Computed values

Compound; Space group; Functional; Result
LaMnCo₂; R3̄m, #166; r2SCAN meta-GGA; "imaginary part of the dielectric constant due to interband transitions at 3 eV 11; imaginary part of the dielectric constant due to interband transitions at 5 eV 5.1"
Y₄PdAl; F4̄3m, #216; r2SCAN meta-GGA; "imaginary part of the dielectric constant due to interband transitions at 3 eV 9.4; imaginary part of the dielectric constant due to interband transitions at 5 eV 7.2"
LuZnSn2; P4/nmm; r2SCAN meta-GGA; "imaginary part of the dielectric constant due to interband transitions at 0.5 eV 83; imaginary part of the dielectric constant due to interband transitions at 0.75 eV 34; imaginary part of the dielectric constant due to interband transitions at 1 eV 21; imaginary part of the dielectric constant due to interband transitions at 1.25 eV 16; imaginary part of the dielectric constant due to interband transitions at 1.5 eV 18; imaginary part of the dielectric constant due to interband transitions at 2 eV 26"
Ba2PtZn6Al; R-3m; r2SCAN meta-GGA; "imaginary part of the dielectric constant due to interband transitions at 3 eV 9.5; imaginary part of the dielectric constant due to interband transitions at 5 eV 4.3"
HfTiSbAs; P6̄m2, #187; r2SCAN meta-GGA; "imaginary part of the dielectric constant due to interband transitions at 0.5 eV 54; imaginary part of the dielectric constant due to interband transitions at 0.75 eV 40; imaginary part of the dielectric constant due to interband transitions at 1 eV 32; imaginary part of the dielectric constant due to interband transitions at 1.25 eV 26; imaginary part of the dielectric constant due to interband transitions at 1.5 eV 20; imaginary part of the dielectric constant due to interband transitions at 2 eV 18"
Ca₂CuAuAs₂; P6̄m2, #187; r2SCAN meta-GGA; "imaginary part of the dielectric constant due to interband transitions at 0.5 eV 8.9; imaginary part of the dielectric constant due to interband transitions at 0.75 eV 7.1; imaginary part of the dielectric constant due to interband transitions at 1 eV 4.7; imaginary part of the dielectric constant due to interband transitions at 1.25 eV 4.1; imaginary part of the dielectric constant due to interband transitions at 1.5 eV 5.4; imaginary part of the dielectric constant due to interband transitions at 2 eV 17"
LaCuZn₄; P6̄m2, #187; r2SCAN meta-GGA; "imaginary part of the dielectric constant due to interband transitions at 0.5 eV 70; imaginary part of the dielectric constant due to interband transitions at 0.75 eV 45; imaginary part of the dielectric constant due to interband transitions at 1 eV 33; imaginary part of the dielectric constant due to interband transitions at 1.25 eV 24; imaginary part of the dielectric constant due to interband transitions at 1.5 eV 21; imaginary part of the dielectric constant due to interband transitions at 2 eV 21"
YAlGe; I4/mmm, #139; r2SCAN meta-GGA; "imaginary part of the dielectric constant due to interband transitions at 3 eV 18; imaginary part of the dielectric constant due to interband transitions at 5 eV 11"